{"compound": "aqueous Hf-O scission with F⁻ as the etching species (Hf(OH)3-OHf(OH)3 cluster for HfO2)", "system": "no further explicit waters, etchant at 1 mol/L, a path on which the metal first binds the new group", "method": "PBE0-D3(BJ)/SMD//B3LYP-D4", "remark": "this method missed its lab check; the change with temperature is unreliable; the metal has fewer neighbors than in many solids, so may react far more easily than its film; the metal may hold too few waters; with so few waters the separated reactants lie too high, so the etchant seems too reactive; ωB97M-V's barriers on metals are below measured ones; forms with a further bridge, which can be much lower, were left out", "decadic logarithm of the Eyring–Polanyi rate per bond in s⁻¹ at 80 °C with etchant at 1 mol dm⁻³": -2.2}
{"compound": "attack of HF2⁻ on Si(CH2SiH3)(OH)2-CH2SiH3 (a cluster representing SiC or SiCO) with Si–C cleavage in water", "system": "extra explicit waters: 3, etchant: 1 M, mechanism: associative", "method": "ωB97M-V/C-PCM//B3LYP-D4", "remark": "this method missed its lab check; the change with temperature is unreliable", "decadic logarithm of the Eyring–Polanyi rate per bond in s⁻¹ at 80 °C with etchant at 1 mol dm⁻³": -10.3}
{"compound": "reaction of aqueous HF with SiH2(GeH3)-H (a cluster model of SiGe) that breaks the Si-H bond", "system": "extra explicit waters: 3, etchant: 1 M, mechanism: associative", "method": "r2SCAN-D4/SMD//B3LYP-D4", "remark": "this method missed its lab check; the change with temperature is unreliable", "decadic logarithm of the Eyring–Polanyi rate per bond in s⁻¹ at 80 °C with etchant at 1 mol dm⁻³": 1.3}
{"compound": "aqueous reaction Si(OSiH3)2(OH)-CH3 + H2O (Si–C cleavage, low-k organosilicate cluster model)", "system": "3 additional explicit water molecules, pure water, associative mechanism", "method": "PBE0-D3(BJ)/SMD//B3LYP-D4", "remark": "this method missed its lab check; the change with temperature is unreliable", "log10(k_Eyring/s⁻¹) per bond at 80 °C in pure water": -18.3, "log10(k_Eyring/s⁻¹) per bond at 160 °C in pure water": -14.4}
{"compound": "the aqueous cleavage of the Si-Si bond of Si(SiH3)(OH)2-SiH3 (a cluster model of silicon) by water", "system": "3 further explicit waters, in pure water, direct path with no adduct", "method": "LC-ωPBE-D3(BJ)/SMD//B3LYP-D4", "remark": "this method missed its lab check; the change with temperature is unreliable", "log10(k_Eyring/s⁻¹) per bond at 80 °C in pure water": -3.5, "log10(k_Eyring/s⁻¹) per bond at 160 °C in pure water": -2.1}
{"compound": "aqueous cleavage of the Al-O bond of [Al(OH)(H2O)4-OH2]²⁺ by water", "system": "water exchange in pure water, 3 additional explicit water molecules", "method": "ωB97M-V/C-PCM//B3LYP-D4", "remark": "this method missed its lab check; the change with temperature is unreliable; continuum solvation is poor at so high a charge; ωB97M-V's barriers on metals are below measured ones", "log10(k_Eyring/s⁻¹) per bond at 80 °C in pure water": 8.6, "log10(k_Eyring/s⁻¹) per bond at 160 °C in pure water": 9.6}
{"compound": "the aqueous cleavage of the Si-N bond of Si(OPO(OH)2)(OH)2-NHSiH3 (a cluster model of nitride in phosphoric acid) by OH⁻", "system": "3 further explicit waters, etchant at 1 mol/L, associative path", "method": "LC-ωPBE-D3(BJ)/SMD//B3LYP-D4", "remark": "this method missed its lab check; the change with temperature is unreliable; ωB97M-V's Si-N barriers are far below those from measured etch rates", "decadic logarithm of the Eyring–Polanyi rate per bond in s⁻¹ at 80 °C with etchant at 1 mol dm⁻³": 4.8}
{"compound": "breaking of the Si-O bond in a cluster model of SiO2, Si(OH)2F-OSiH3, on reaction with HCl in the aqueous phase", "system": "3 extra explicit H2O, [preassociated etchant] = 1 M, direct route, no adduct", "method": "PBE0-D3(BJ)/SMD//B3LYP-D4", "remark": "this method missed its lab check; the change with temperature is unreliable", "log10 k (Eyring, per bond, k in s⁻¹, 80 °C, 1 M preassociated etchant)": -1.9}
{"compound": "the aqueous cleavage of the Ge-Si bond of GeH2(OH)-SiH3 (a cluster model of SiGe) by OH⁻", "system": "3 further explicit waters, etchant at 1 mol/L, associative path", "method": "LC-ωPBE-D3(BJ)/SMD//B3LYP-D4", "remark": "this method missed its lab check; the change with temperature is unreliable; ωB97M-V's barriers for Ge and SiGe are far above those from measured etch rates", "decadic logarithm of the Eyring–Polanyi rate per bond in s⁻¹ at 80 °C with etchant at 1 mol dm⁻³": -4.0}
{"compound": "aqueous etch step in which water, assisted by NH3, cleaves the Si-Si bond of the Si cluster model Si(SiH3)F2-SiH3", "system": "extra explicit waters: 3, etchant: 1 M, mechanism: associative", "method": "DLPNO-CCSD(T)/CBS//B3LYP-D4 plus ωB97M-V/SMD solvation", "remark": "this method missed its lab check; the change with temperature is unreliable", "decadic logarithm of the Eyring–Polanyi rate per bond in s⁻¹ at 80 °C with etchant at 1 mol dm⁻³": 4.1}
{"compound": "Si–O bond cleavage in the low-k organosilicate cluster model Si(OSiH3)2(CH3)–OSiH3 by two HF molecules in aqueous solution", "system": "3 extra explicit H2O, [preassociated etchant] = 1 M, direct route, no adduct", "method": "r2SCAN-D4/SMD//B3LYP-D4", "remark": "this method missed its lab check; the change with temperature is unreliable", "log10 k (Eyring, per bond, k in s⁻¹, 80 °C, 1 M preassociated etchant)": 1.4}
{"compound": "hydrolytic breaking of the Si-Si bond by aqueous acid (H3O⁺) in silicon modeled as the cluster Si(SiH3)2(OH)-SiH3", "system": "3 extra explicit H2O, [etchant] = 1 M, direct route, no adduct", "method": "LC-ωPBE-D3(BJ)/SMD//B3LYP-D4", "remark": "this method missed its lab check; the change with temperature is unreliable; probably too high, as the hydronium must stay beside the bond", "decadic logarithm of the Eyring–Polanyi rate per bond in s⁻¹ at 80 °C with etchant at 1 mol dm⁻³": -14.7, "decadic logarithm of the Eyring–Polanyi rate per bond in s⁻¹ at 160 °C with etchant at 1 mol dm⁻³": -11.7}
{"compound": "aqueous oxidation of the Si-H bond of Si(OSiH3)3-H (a cluster model of silicon's native oxide) by peracetic acid with HF", "system": "3 extra waters included explicitly, relative to the preassociated etchant at 1 M, multistep oxidation path", "method": "ωB97M-V/C-PCM//B3LYP-D4", "remark": "this method missed its lab check; the change with temperature is unreliable", "log10 k (Eyring, per bond, k in s⁻¹, 80 °C, 1 M preassociated etchant)": -7.0}
{"compound": "Si-C bond breaking by aqueous F⁻ etchant on SiC or SiCO (both represented by the Si(CH2SiH3)2(OH)-CH2SiH3 cluster)", "system": "extra explicit waters: 3, etchant: 1 M, mechanism: associative", "method": "LC-ωPBE-D3(BJ)/SMD//B3LYP-D4", "remark": "this method missed its lab check; the change with temperature is unreliable", "decadic logarithm of the Eyring–Polanyi rate per bond in s⁻¹ at 80 °C with etchant at 1 mol dm⁻³": -13.5}
{"compound": "aqueous etch step in which water, assisted by HF, cleaves the Si-Si bond of the Si cluster model SiH(SiH3)2-SiH3", "system": "3 extra explicit H2O, [etchant] = 1 M, direct route, no adduct", "method": "DLPNO-CCSD(T)/CBS//B3LYP-D4 plus ωB97M-V/SMD solvation", "remark": "this method missed its lab check; the change with temperature is unreliable", "decadic logarithm of the Eyring–Polanyi rate per bond in s⁻¹ at 80 °C with etchant at 1 mol dm⁻³": -14.6}
{"compound": "aqueous cleavage of the Ge-F bond of [GeF5-F]²⁻ by OH⁻", "system": "with 3 extra water molecules treated explicitly, 1 mol L⁻¹ etchant, via a dissociative pathway", "method": "PBE0-D3(BJ)/SMD//B3LYP-D4", "remark": "this method missed its lab check; the change with temperature is unreliable; continuum solvation is poor at so high a charge; rough, as its top isn't a saddle", "decadic logarithm of the Eyring–Polanyi rate per bond in s⁻¹ at 80 °C with etchant at 1 mol dm⁻³": -9.0}